Within ωB97M-V/SMD//B3LYP-D4 with no outer waters, the monoanion [SiF3(OH)2]⁻ in water solution (trigonal bipyramid, spin singlet) is found to have a HOMO energy level (E_HOMO) of -11.315 eV, a lowest unoccupied MO energy (orbital may be spatially diffuse) of 0.819 eV, an implicit solvation energy of -257.2 kJ mol⁻¹ and a dipole moment (origin at the center of mass) of 3.74 D.
Within ωB97M-V/SMD//B3LYP-D4 with no outer waters, the monoanion [MoF6]⁻ in water solution (octahedral, one unpaired electron) is found to have a HOMO energy level (E_HOMO) of -9.486 eV, a lowest unoccupied MO energy (orbital may be spatially diffuse) of -1.650 eV, an implicit solvation energy of -190.7 kJ mol⁻¹ and a dipole moment (origin at the center of mass) of 0.00 D.
Within ωB97M-V/SMD//B3LYP-D4 with no outer waters, aqueous [Pt(C2O4)(H2O)2] (square planar, singlet, ligand bound by 2 carboxyl O; ligand, in any protonation state: oxalate) is found to have a HOMO energy level (E_HOMO) of -9.653 eV, a lowest unoccupied MO energy (orbital may be spatially diffuse) of 0.490 eV, an implicit solvation energy of -238.4 kJ mol⁻¹ and a dipole moment μ of 24.89 D.
the aqueous species ScF(OH)(H2O)4⁺ (singlet octahedral complex) was studied in ωB97M-V/SMD//B3LYP-D4 with no outer waters, where its HOMO energy level (E_HOMO) equals -10.988 eV, its lowest unoccupied MO energy (orbital may be spatially diffuse) equals 0.411 eV, its implicit solvation energy equals -426.2 kJ mol⁻¹ and its dipole moment (origin at the center of mass) equals 16.95 D.
aqueous [Ga(C4H4O5)(H2O)3]⁺ (octahedral, singlet, ligand bound by 1 alcohol OH and 2 carboxyl O, protonated at coordinated alcohol O; ligand, in any protonation state: L-malate) was studied in ωB97M-V/SMD//B3LYP-D4 with no outer waters, where its HOMO energy level (E_HOMO) equals -10.439 eV, its lowest unoccupied MO energy (orbital may be spatially diffuse) equals 0.367 eV, its implicit solvation energy equals -504.3 kJ mol⁻¹ and its dipole moment (origin at the center of mass) equals 22.89 D.
Within ωB97M-V/SMD//B3LYP-D4 with no outer waters, aqueous [Zn(C2H6O2)(H2O)4]²⁺ (octahedral, singlet, ligand bound by 2 alcohol OH, protonated at coordinated alcohol O ×2; ligand, in any protonation state: ethylene glycol) is found to have a HOMO energy level (E_HOMO) of -11.343 eV, a lowest unoccupied MO energy (orbital may be spatially diffuse) of 0.324 eV, an implicit solvation energy of -865.2 kJ mol⁻¹ and a dipole moment (origin at the center of mass) of 5.24 D.
aqueous [WO2(C6H4NO2)(OH)(H2O)] (distorted octahedral, singlet, ligand bound by 1 carboxyl O and 1 ring N; ligand, in any protonation state: picolinate) was studied in ωB97M-V/SMD//B3LYP-D4 with no outer waters, where its HOMO energy level (E_HOMO) equals -10.252 eV, its lowest unoccupied MO energy (orbital may be spatially diffuse) equals -0.295 eV, its implicit solvation energy equals -159.7 kJ mol⁻¹ and its dipole moment μ equals 17.50 D.
Within ωB97M-V/SMD//B3LYP-D4 with no outer waters, [CeF2(H2O)6]²⁺ in aqueous solution (dodecahedral, S = 0) is found to have a HOMO energy level (E_HOMO) of -12.553 eV, a lowest unoccupied MO energy (orbital may be spatially diffuse) of -2.389 eV, an implicit solvation energy of -1036.0 kJ mol⁻¹ and a dipole moment (origin at the center of mass) of 19.32 D.
[CeCl2(H2O)6]²⁺ in aqueous solution (singlet, square-antiprismatic coordination) was studied in ωB97M-V/SMD//B3LYP-D4 with no outer waters, where its HOMO energy level (E_HOMO) equals -10.729 eV, its lowest unoccupied MO energy (orbital may be spatially diffuse) equals -2.825 eV, its implicit solvation energy equals -1059.9 kJ mol⁻¹ and its dipole moment (origin at the center of mass) equals 24.78 D.
Within ωB97M-V/SMD//B3LYP-D4 with no outer waters, the aqueous species Co(C4H4NO2)(H2O)5⁺ (octahedral, quartet, ligand bound by 1 amide N; ligand, in any protonation state: succinimidate) is found to have a HOMO energy level (E_HOMO) of -9.913 eV, a lowest unoccupied MO energy (orbital may be spatially diffuse) of 0.513 eV, an implicit solvation energy of -328.7 kJ mol⁻¹ and a dipole moment (origin at the center of mass) of 10.83 D.
Within ωB97M-V/SMD//B3LYP-D4 with no outer waters, the monoanion [CeF5(H2O)2]⁻ in water solution (seven-coordinate pentagonal bipyramid, singlet spin state) is found to have a HOMO energy level (E_HOMO) of -11.837 eV, a lowest unoccupied MO energy (orbital may be spatially diffuse) of -0.793 eV, an implicit solvation energy of -313.0 kJ mol⁻¹ and a dipole moment (origin at the center of mass) of 6.62 D.
aqueous CH4N2S (singlet; ligand, in any protonation state: thiourea) was studied in ωB97M-V/SMD//B3LYP-D4 with no outer waters, where its HOMO energy level (E_HOMO) equals -8.419 eV, its lowest unoccupied MO energy (orbital may be spatially diffuse) equals 1.038 eV, its implicit solvation energy equals -62.2 kJ mol⁻¹ and its dipole moment μ equals 8.15 D.
Within ωB97M-V/SMD//B3LYP-D4 with no outer waters, [Cu(HSO4)(H2O)3](aq) (distorted seesaw, singlet, ligand bound by 1 sulfuryl O, protonated at sulfuryl O; ligand, in any protonation state: sulfate) is found to have a HOMO energy level (E_HOMO) of -8.599 eV, a lowest unoccupied MO energy (orbital may be spatially diffuse) of 0.476 eV, an implicit solvation energy of -191.7 kJ mol⁻¹ and a dipole moment μ of 17.60 D.
Within ωB97M-V/SMD//B3LYP-D4 with no outer waters, [Ru(NH3)5(H2O)]3+ (solvent: water) (octahedral, one unpaired electron) is found to have a HOMO energy level (E_HOMO) of -10.063 eV, a lowest unoccupied MO energy (orbital may be spatially diffuse) of -1.388 eV, an implicit solvation energy of -1813.5 kJ mol⁻¹ and a dipole moment (origin at the center of mass) of 1.18 D.
Within ωB97M-V/SMD//B3LYP-D4 with no outer waters, the aqueous species Fe(C2H4NO2)(H2O)4⁺ (octahedral, quintet, ligand bound by 1 amine N and 1 carboxyl O; ligand, in any protonation state: glycinate) is found to have a HOMO energy level (E_HOMO) of -8.550 eV, a lowest unoccupied MO energy (orbital may be spatially diffuse) of 0.449 eV, an implicit solvation energy of -471.1 kJ mol⁻¹ and a dipole moment (origin at the center of mass) of 23.27 D.
Within ωB97M-V/SMD//B3LYP-D4 with no outer waters, the Ni(SO4)2(H2O)4²⁻ ion in water solution (octahedral, triplet, ligand bound by 2 sulfuryl O; ligand, in any protonation state: sulfate) is found to have a HOMO energy level (E_HOMO) of -9.653 eV, a lowest unoccupied MO energy (orbital may be spatially diffuse) of 0.738 eV, an implicit solvation energy of -841.4 kJ mol⁻¹ and a dipole moment (origin at the center of mass) of 16.74 D.
Within ωB97M-V/SMD//B3LYP-D4 with no outer waters, the aqueous species Fe(C6H4N3)(H2O)5⁺ (octahedral, quintet, ligand bound by 1 ring N; ligand, in any protonation state: benzotriazole) is found to have a HOMO energy level (E_HOMO) of -8.475 eV, a lowest unoccupied MO energy (orbital may be spatially diffuse) of 0.491 eV, an implicit solvation energy of -326.9 kJ mol⁻¹ and a dipole moment (origin at the center of mass) of 15.77 D.
[Hg(NH3)5]²⁺ in aqueous solution (trigonal bipyramid, spin singlet) was studied in ωB97M-V/SMD//B3LYP-D4 with no outer waters, where its HOMO energy level (E_HOMO) equals -9.515 eV, its lowest unoccupied MO energy (orbital may be spatially diffuse) equals 0.325 eV, its implicit solvation energy equals -763.7 kJ mol⁻¹ and its dipole moment (origin at the center of mass) equals 0.04 D.
aqueous [Pd(C3H2O4)(H2O)2] (square planar, singlet, ligand bound by 2 carboxyl O; ligand, in any protonation state: malonate) was studied in ωB97M-V/SMD//B3LYP-D4 with no outer waters, where its HOMO energy level (E_HOMO) equals -10.059 eV, its lowest unoccupied MO energy (orbital may be spatially diffuse) equals -0.242 eV, its implicit solvation energy equals -198.2 kJ mol⁻¹ and its dipole moment μ equals 19.03 D.
the monoanion [NiF3(H2O)3]⁻ in water solution (octahedrally coordinated, triplet spin state) was studied in ωB97M-V/SMD//B3LYP-D4 with no outer waters, where its HOMO energy level (E_HOMO) equals -10.013 eV, its lowest unoccupied MO energy (orbital may be spatially diffuse) equals 0.795 eV, its implicit solvation energy equals -374.1 kJ mol⁻¹ and its dipole moment (origin at the center of mass) equals 11.50 D.
Within ωB97M-V/SMD//B3LYP-D4 with no outer waters, aqueous [Sn(C2H4NO2)(OH)3(H2O)] (distorted octahedral, singlet, ligand bound by 1 amine N and 1 carboxyl O; ligand, in any protonation state: glycinate) is found to have a HOMO energy level (E_HOMO) of -10.376 eV, a lowest unoccupied MO energy (orbital may be spatially diffuse) of 0.302 eV, an implicit solvation energy of -194.7 kJ mol⁻¹ and a dipole moment μ of 12.96 D.
aqueous [Ga(C3H4N2)(H2O)5]³⁺ (octahedral, singlet, ligand bound by 1 ring N, protonated at ring N; ligand, in any protonation state: imidazole) was studied in ωB97M-V/SMD//B3LYP-D4 with no outer waters, where its HOMO energy level (E_HOMO) equals -9.725 eV, its lowest unoccupied MO energy (orbital may be spatially diffuse) equals 0.160 eV, its implicit solvation energy equals -1809.1 kJ mol⁻¹ and its dipole moment (origin at the center of mass) equals 10.08 D.
Within ωB97M-V/SMD//B3LYP-D4 with no outer waters, aqueous [Sn(NH3)2(OH)(H2O)]⁺ (distorted seesaw, singlet) is found to have a HOMO energy level (E_HOMO) of -9.065 eV, a lowest unoccupied MO energy (orbital may be spatially diffuse) of 0.739 eV, an implicit solvation energy of -302.7 kJ mol⁻¹ and a dipole moment (origin at the center of mass) of 8.76 D.
Within ωB97M-V/SMD//B3LYP-D4 with no outer waters, [Ti(C9H6NO)(OH)3(H2O)](aq) (distorted octahedral, singlet, ligand bound by 1 phenolic O and 1 ring N; ligand, in any protonation state: 8-hydroxyquinolinate) is found to have a HOMO energy level (E_HOMO) of -8.073 eV, a lowest unoccupied MO energy (orbital may be spatially diffuse) of -0.061 eV, an implicit solvation energy of -112.2 kJ mol⁻¹ and a dipole moment μ of 10.00 D.
[La(HO2)3(H2O)3](aq) (roughly tricapped trigonal prismatic, singlet, ligand bound by 3 O and 3 OH, protonated at coordinated O ×3; ligand, in any protonation state: peroxide) was studied in ωB97M-V/SMD//B3LYP-D4 with no outer waters, where its HOMO energy level (E_HOMO) equals -9.082 eV, its lowest unoccupied MO energy (orbital may be spatially diffuse) equals 0.492 eV, its implicit solvation energy equals -293.6 kJ mol⁻¹ and its dipole moment μ equals 13.04 D.
Within ωB97M-V/SMD//B3LYP-D4 with no outer waters, the monoanion [Cu(C6H5O7)(H2O)3]⁻ in water solution (octahedral, doublet, ligand bound by 1 alcohol OH and 2 carboxyl O, protonated at coordinated alcohol O; ligand, in any protonation state: citrate) is found to have a HOMO energy level (E_HOMO) of -9.556 eV, a lowest unoccupied MO energy (orbital may be spatially diffuse) of -0.360 eV, an implicit solvation energy of -449.0 kJ mol⁻¹ and a dipole moment (origin at the center of mass) of 21.85 D.
the aqueous species Ni(C4H4NO2)(H2O)5⁺ (octahedral, triplet, ligand bound by 1 amide N; ligand, in any protonation state: succinimidate) was studied in ωB97M-V/SMD//B3LYP-D4 with no outer waters, where its HOMO energy level (E_HOMO) equals -10.117 eV, its lowest unoccupied MO energy (orbital may be spatially diffuse) equals 0.525 eV, its implicit solvation energy equals -324.7 kJ mol⁻¹ and its dipole moment (origin at the center of mass) equals 10.72 D.
Within ωB97M-V/SMD//B3LYP-D4 with no outer waters, the aqueous species Sr(C2H4NO2)(H2O)7⁺ (dodecahedral, singlet, ligand bound by 1 carboxyl O; ligand, in any protonation state: glycinate) is found to have a HOMO energy level (E_HOMO) of -9.729 eV, a lowest unoccupied MO energy (orbital may be spatially diffuse) of 0.356 eV, an implicit solvation energy of -346.6 kJ mol⁻¹ and a dipole moment (origin at the center of mass) of 17.42 D.
Within ωB97M-V/SMD//B3LYP-D4 with no outer waters, [Hf(C3H4O3)(OH)2(H2O)3](aq) (pentagonal bipyramidal, singlet, ligand bound by 1 alcohol O and 1 carboxyl O; ligand, in any protonation state: L-lactate) is found to have a HOMO energy level (E_HOMO) of -9.600 eV, a lowest unoccupied MO energy (orbital may be spatially diffuse) of 0.618 eV, an implicit solvation energy of -208.3 kJ mol⁻¹ and a dipole moment μ of 15.59 D.
the aqueous species In(C2H3O2)(OH)(H2O)4⁺ (octahedral, singlet, ligand bound by 1 carboxyl O; ligand, in any protonation state: acetate) was studied in ωB97M-V/SMD//B3LYP-D4 with no outer waters, where its HOMO energy level (E_HOMO) equals -10.586 eV, its lowest unoccupied MO energy (orbital may be spatially diffuse) equals 0.107 eV, its implicit solvation energy equals -415.1 kJ mol⁻¹ and its dipole moment (origin at the center of mass) equals 14.49 D.
Within ωB97M-V/SMD//B3LYP-D4 with no outer waters, [Bi(C6H5N3)(OH)(H2O)6]²⁺ in aqueous solution (distorted dodecahedral, singlet, ligand bound by 1 ring N, protonated at ring N; ligand, in any protonation state: benzotriazole) is found to have a HOMO energy level (E_HOMO) of -9.241 eV, a lowest unoccupied MO energy (orbital may be spatially diffuse) of 0.277 eV, an implicit solvation energy of -818.5 kJ mol⁻¹ and a dipole moment (origin at the center of mass) of 4.28 D.
Within ωB97M-V/SMD//B3LYP-D4 with no outer waters, the monoanion [Ru(C6H4O2)2(H2O)2]⁻ in water solution (octahedral, doublet, ligand bound by 4 phenolic O; ligand, in any protonation state: catecholate) is found to have a HOMO energy level (E_HOMO) of -7.004 eV, a lowest unoccupied MO energy (orbital may be spatially diffuse) of 0.053 eV, an implicit solvation energy of -310.7 kJ mol⁻¹ and a dipole moment (origin at the center of mass) of 8.19 D.